Eu2Mo2O7 (Fd-3m) by r²SCAN → calculated band gap 0.0 eV
BaCaFe4O7 (Cc) by r2SCAN+U → calculated band gap 1.7 eV
RbAlF4 (P4/mbm) by HSE06 → calculated band gap 9.5 eV
full-Heusler Li2TlBi by HSE06 → calculated band gap 0.0 eV
C22H4O2F8 (P-1) by HSE06+D3 → calculated band gap 2.8 eV
Na2BaTa2O7 (I4/mmm) by r²SCAN → calculated band gap 2.5 eV
NaLi3(NH2)4 (I-4) by r2SCAN+rVV10 → calculated band gap 3.2 eV
Ti4GaC2 (R-3m) by r²SCAN → calculated band gap 0.0 eV
AgAsO2 (C2) by r²SCAN → calculated band gap 2.8 eV
CuAlGeS4 (I-4) by r2SCAN+rVV10 → calculated band gap 2.0 eV
VMoF6 (C2/m) by HSE06 → calculated band gap 2.3 eV
Cu2ZnGeTeS3 (Cm) by r2SCAN+rVV10 → calculated band gap 0.5 eV
CdAl4P4Se (R3m) by HSE06 → calculated band gap 2.3 eV
Ag2CdSiTe4 (I-42m) by HSE06 → calculated band gap 1.1 eV
Be2TeSe (I-42d) by HSE06 → calculated band gap 2.9 eV
Ba3Nb2O7 (I4/mmm) by HSE06 → calculated band gap 0.0 eV